Computed values

At the transition-state theory on ωB97M-V//r2SCAN+rVV10 level, the reaction [C2H3O2]* + AlMe2(OiPr) → Me* + [C2H3O2]AlMe(OiPr)* (AlMe2(OiPr) = isopropoxodimethylaluminium) at a full inhibitor layer of acetic acid (bound by AcOH + OH* → C2H3O2* + H2O; 5.4 per nm²), less one molecule per cell, on amorphous Al2O3 surface bearing 7.2 OH groups per nm² (lateral cell area 1.11 nm², under 10 Pa of gas) (remark: not checked against measurements; an unconfirmed saddle; one patch of a glass that a learned potential made; the product can fall back, so it assumes a further step that takes 1 s; the reference layer relaxed to a lower form; the slab has a lower form; with estimated vibrations) shows a log10 of the net rate per site in s⁻¹, ignoring competing reactions (150 °C) of -15.3, a log10 of the net rate per site in s⁻¹, ignoring competing reactions (250 °C) of -13.4 and a log10 of the net rate per site in s⁻¹, ignoring competing reactions (350 °C) of -14.0. According to r2SCAN, an O atom (bonded to 1 In, 1 Ga and 1 Zn at 1.80 to 2.06 Å) in reduced-density amorphous InGaZnO4 (ρ = 5.24 g cm⁻³) (quenched structure 4, no defects) (remark: such values missed their lab check; a learned potential made the glass) has a quadrupole coupling C_Q of ¹⁷O of 5.04 MHz and a field-gradient asymmetry η of 0.31. At the rev-vdW-DF2//r2SCAN+rVV10 level, the etch step (*O)3Si(NH2) + HF(g) → (*O)3SiF + NH3(g) (HF replacing NH2) on OH-terminated SiO2(101) (α-cristobalite, single silanols, 4.9 OH nm⁻²) (periodic slab with a lateral area of 1.63 nm²) (remark: r2SCAN+rVV10 missed its lab check on barriers) shows an activation barrier (from the adsorbed state) of 0.90 eV, a transition-state energy (relative to the separated reactants) of 0.09 eV and a reverse barrier (from the adsorbed products) of 1.05 eV. At the PBEsol on r2SCAN geometries level, Ga substituted at the Ta position in non-crystalline TaN (site-averaged) (remark: not checked against measurements; a learned potential made the glass; only 1 site gave a value; sites were chosen for an easy hop of the host's atom) shows a binding energy to a neighbouring Ta vacancy (positive if they attract) of 0.60 eV and an activation energy of the vacancy hop relative to Ta's own (barrier difference less binding) of -2.09 eV. At the HSE06+D3(BJ)//r2SCAN+rVV10 level, a 4-atom gold cluster supported on monolayer HfS2 in the 1T phase (putative global minimum, unreacted with the surface) (remark: the same calculation in r2SCAN+rVV10 missed its lab check; rests on an intact structure that is metastable against reacting with the surface; the program warned about an electronic state) shows a binding energy per atom against isolated adatoms (positive if bound) of 1.07 eV. According to DD-r2SCAN, Sr on Hf's site in HfO2 [Pca21] (in its lowest form at each charge) (remark: not checked against measurements) has a relaxation volume (charge 0) of 14.3 Å³, a slope of the formation energy with tensile biaxial strain in the (001) plane (charge 0) of -210 meV/% and a slope of the formation energy with tensile strain under uniaxial stress along [100] (charge 0) of -85 meV/%. According to HSE06 on r2SCAN geometries, an O atom (neighbours Ga at 1.97 Å (which has 5 O), Zn at 1.98 Å (4 O), Zn at 2.10 Å (5 O), In at 2.15 Å (4 O); 3.22 Å from the defect) at an O vacancy holding one H (charge 0; as H on metal; the missing O was bonded to 3 In; nearest metals In at 1.9 Å, In at 2.1 Å, In at 2.5 Å, Zn at 2.6 Å and In at 3.6 Å) in amorphous 3:1:1 indium-gallium-zinc oxide (remark: not checked against measurements; a learned potential made the glass; this form is never the stable one in HSE06) has an isotropic ¹⁷O hyperfine coupling of -33.3 MHz, a principal ¹⁷O hyperfine value (smallest in size) of -17.6 MHz, a principal ¹⁷O hyperfine value (middle in size) of -17.8 MHz and a principal ¹⁷O hyperfine value (largest in size) of -64.5 MHz. According to r2SCAN, an O atom (bonded to 2 In, 1 Ga and 1 Zn; 3.07 Å from the defect) at an O vacancy holding two H (charge 0; as two H on metals; the missing O was bonded to 1 In, 1 Ga and 2 Zn; nearest metals Ga at 1.9 Å, Zn at 2.1 Å, Zn at 2.1 Å, In at 2.4 Å and Zn at 3.3 Å) in amorphous 2:1:3 indium-gallium-zinc oxide (remark: not checked against measurements; a learned potential made the glass; with the core hole its sign may differ) has an initial-state O 1s binding-energy shift (relative to its element's mean in the defect-free film) of 0.81 eV and an initial-state O 1s binding-energy shift (relative to the same atom without the defect) of 0.03 eV. At the r2SCAN level, the bcc Mo(110) / 6 atomic planes of O-terminated monoclinic MoO2(010) / bcc Mo(110) junction (listed from the bottom up, matched at 12:3:12 surface cells, strained by up to 2.8%, each crystal's close-packed rows turned from the last one's by 12° then 12°) (remark: an idealized interface; a layer is distorted or partly rebuilt; a lower structure may exist) shows an interlayer spacing (between the lower Mo and the MoO2) of 1.30 Å, a shortest Mo-O distance (between the lower Mo and the MoO2) of 2.02 Å and a shortest Mo-Mo distance (between the lower Mo and the MoO2) of 2.59 Å. At the transition-state theory on RPBE with r2SCAN+rVV10's prefactor level, a single Ru adatom at an A step (with a square microfacet) of Ag(111) (remark: the same calculation in r2SCAN+rVV10 missed its lab check on barriers; the adatom is metastable, as it's lower once it enters or rearranges the surface; the prefactor is assumed, and may be tenfold off; only a scale, as the barrier is under 3 kT) shows a rate per path of descending the step by exchange (25 °C) of 2.8e+11 s⁻¹, a rate per path of descending the step by exchange (100 °C) of 3.6e+11 s⁻¹, a rate per path of descending the step by exchange (250 °C) of 4.9e+11 s⁻¹ and a rate per path of descending the step by exchange (400 °C) of 5.8e+11 s⁻¹. According to r2SCAN+rVV10, a t-ZrO2 (101) slab in vacuum (P42/nmc, 8 cation layers) ((a, b, c) = (3.6, 3.6, 5.2) Å for indexing, 2:1 F-for-O exchange on both faces, 4 O replaced per face per 45 Å² cell) (remark: not checked against measurements; it may have no barrier to the lower form; only metastable) has a mean bond length of F bound to 3 cations (inside the film) of 2.30 Å and a mean Bader charge of F bound to 3 cations (inside the film) of -0.81 e. According to transition-state theory on rev-vdW-DF2//r2SCAN+rVV10, the reaction Mo(MeCp)(CO)2(NO) → O* + C8H7MoNO2* (Mo(MeCp)(CO)2(NO) = dicarbonyl(methylcyclopentadienyl)(nitrosyl)molybdenum) at a full inhibitor layer of aniline (bound by aniline → C6H6N* + ½ H2; 2.0 per nm²) on bare W(110) slab (lateral cell area 1.48 nm², under 10 Pa of gas) (remark: not checked against measurements; an upper limit; with estimated vibrations) has a log10 of the reaction probability per collision (250 °C) of 0.0. At the r2SCAN level, the O interstitial near the interfaces of a HfO2/SiO2/Si(001) gate stack (6.5 Å into the Si from interface 1, the upper (001) face of Si against SiO2, bonded to 2 Si at charge 0) (remark: one site in one model; shallow levels aren't counted) shows a stable charge across the gap of Si of 0.00 e. According to r2SCAN+rVV10, one Ar atom in SiO2 glass with six Si atoms per OH group (represented by Si36O75H6) (transition-state structure in one cell's limiting constriction, whose centre lies 0.73 Å from the nearest atom of the undistorted network, shortest contact 2.52 Å from guest Ar to host H) (remark: the glass is a bond-switching model) has a harmonic wavenumber of the guest with the glass held still (highest mode) of 180 cm-1 and a harmonic wavenumber of the guest with the glass held still (2nd highest mode) of 70 cm-1. At the HSE06 (relaxed in HSE06) level, F_O in amorphous In-Ga oxide (In:Ga = 3:1) (at the oxygen site with four indium nearest neighbours at 2.13, 2.21, 2.31 and 2.64 Å prior to defect formation) (remark: a learned potential made the glass; not checked against measurements; one site in one model) shows a reaction energy of filling the O vacancy (negative if favourable) (from ½F2, charge 0 when empty and +1 when filled, Fermi level at the conduction band minimum) of -5.28 eV and a reaction energy of filling the O vacancy (negative if favourable) (from ½F2, charge +2 when empty and +1 when filled, Fermi level at the conduction band minimum) of -4.15 eV. At the transition-state theory on rev-vdW-DF2//r2SCAN+rVV10 level, the reaction [C4H9N]H* + Ru(EtCp)2 → [C4H9N]Ru(EtCp)* + EtCpH (Ru(EtCp)2 = bis(ethylcyclopentadienyl)ruthenium) at a full inhibitor layer of butylamine (bound by BuNH2 → C4H10N* + ½ H2; 2.5 per nm²) on bare Ru(0001) slab (lateral cell area 1.57 nm², under 10 Pa of gas) (remark: not checked against measurements; an unconfirmed saddle; the product can fall back, so it assumes a further step that takes 1 s; the separated products may be too high; with estimated vibrations) shows a log10 of the net rate per site in s⁻¹, ignoring competing reactions (150 °C) of -25.5, a log10 of the net rate per site in s⁻¹, ignoring competing reactions (250 °C) of -20.6 and a log10 of the net rate per site in s⁻¹, ignoring competing reactions (350 °C) of -17.1. According to HSE06, Cu on Si's site in 4H-SiC [P63mc] (4H polytype, charge -2, spin 1/2, on the hexagonal site of Si, about Cs symmetry, nucleus: Si with 4 C at 1.85 to 1.91 Å, 3.05 Å from the atom with the most spin, mean of 2 alike) (remark: rough, as it's sensitive to the k-mesh; the isotropic part lacks core polarization) has a principal ²⁹Si hyperfine value (smallest in size) of 8.58 MHz, a principal ²⁹Si hyperfine value (middle in size) of 11.5 MHz and a principal ²⁹Si hyperfine value (largest in size) of 12.1 MHz. According to HSE06, a carbon interstitial in orthorhombic GeAsSe [Pnna] (remark: a lower state may be missing; this method missed its lab check on levels) has a zero phonon line (electron capture at charge +1) of 1.35 eV, a relaxation energy (electron capture at charge +1) of 0.19 eV, a mean phonon energy (electron capture at charge +1) of 28 meV, a classical barrier to nonradiative capture (electron capture at charge +1) of 1.81 eV, an emission peak if radiative (electron capture at charge +1) of 1.17 eV and an emission width at 300 K (electron capture at charge +1) of 0.24 eV. According to a collision-limit estimate on PBE0-D3(BJ), the gas-phase reaction SnCl(OH)3 → SnCl(OH)2 + OH (remark: not checked against measurements) has a log10 of an upper bound on the high-pressure rate constant in s⁻¹ (200 °C) of -20.7, a log10 of an upper bound on the high-pressure rate constant in s⁻¹ (300 °C) of -14.1 and a log10 of an upper bound on the high-pressure rate constant in s⁻¹ (400 °C) of -9.4. According to DD-r2SCAN, a hydrogen interstitial adjacent to a missing oxygen atom in bixbyite diindium trioxide (total spin moment of 1 μB in the +2 charge state and 0 μB in the +1 charge state, with a metastable structure in the +1 charge state) (remark: one charge is never the lowest (negative U); the pair isn't bound at some charges; such values missed their lab check) has a relaxation energy (charge +2, from the geometry of charge +1) of 0.67 eV, a Huang Rhys factor (charge +2, from the geometry of charge +1) of 28, an effective phonon energy (charge +2, along the +2/+1 configuration coordinate) of 18 meV and an effective phonon energy (charge +1, along the +2/+1 configuration coordinate) of 17 meV. According to PBEsol on r2SCAN+rVV10 geometries, anatase TiO2 with 4 interstitial H and 1 Ti vacancy in 8 formula units (lowest in energy of the arrangements tried, cell shape and volume relaxed, space group P1, parent anatase cell axes with a ≤ b) (remark: this method missed its lab check) has an optical permittivity along a of 6.28, an optical permittivity along b of 5.94 and an optical permittivity along c of 5.25. According to LAK on r2SCAN geometries, an O atom (neighbours In at 2.20 Å (which has 5 O), In at 2.21 Å (5 O), In at 2.30 Å (5 O), In at 2.37 Å (5 O); 2.26 Å from the defect) at an O vacancy holding one H (charge +1; as H on metal; the missing O was bonded to 4 In; nearest metals In at 1.9 Å, In at 2.3 Å, In at 2.3 Å, In at 2.4 Å and In at 3.8 Å) in amorphous In-Ga-Zn oxide (In:Ga:Zn = 5:1:6) (remark: such values missed their lab check; a learned potential made the glass) has a quadrupole coupling C_Q of ¹⁷O of 2.09 MHz and a field-gradient asymmetry η of 0.53. According to optB88-vdW//r2SCAN+rVV10, the reaction SiMe3Cl → SiMe3* + Cl* (SiMe3Cl = chlorotrimethylsilane) on bare Mo(110) (1.12 nm² cell) (remark: not checked against measurements) has a reaction energy (from the separated reactants to the adsorbed products, with the surface annealed) of -2.25 eV. At the transition-state theory on HSE06-D3(BJ)//r2SCAN+rVV10 level, the reaction N-[C2H6ClSi]* + HfCl4 → N-HfCl3* + [C2H6ClSi]Cl at a full inhibitor layer of dichlorodimethylsilane (bound by SiMe2Cl2 + H* → SiC2H6Cl* + HCl; 2.6 per nm²), less one molecule per cell, on amorphous Si3N4 with 4.3×10¹⁴ cm⁻² NH2 and 4.3×10¹⁴ cm⁻² NH (lateral cell area 1.16 nm², under 10 Pa of gas) (remark: not checked against measurements; an unconfirmed saddle; its edge-sharing tetrahedra may be unusually reactive; one patch of a glass that a learned potential made; the slab has a lower form; with estimated vibrations) shows a log10 of the net rate per site in s⁻¹, ignoring competing reactions (150 °C) of -29.1, a log10 of the net rate per site in s⁻¹, ignoring competing reactions (250 °C) of -21.1 and a log10 of the net rate per site in s⁻¹, ignoring competing reactions (350 °C) of -15.6.